Computed values

When substitutional vanadium on the tantalum site (6-fold site) in tantalum niobium nitride Ta$_{2}$NbN$_{3}$ [P$\bar{6}$2c, #190] (25% V) is calculated with WC, the density of states within about 0.4 eV of the Fermi energy is 0.166 states/eV per atom. We ran DFT-PBE on a neutral copper vacancy (VCu) in petříčekite (CuSe$_{2}$) (24-atom cell) and found that its density of states within about 0.4 eV of the Fermi energy is 0.492 states/eV per atom.